DFT results

Within GGA-PBEsol, a neutral P vacancy in In4Al2P3As3 [R3] (24-atom cell, from the pure elements) is found to have an E_f of 2.95 eV.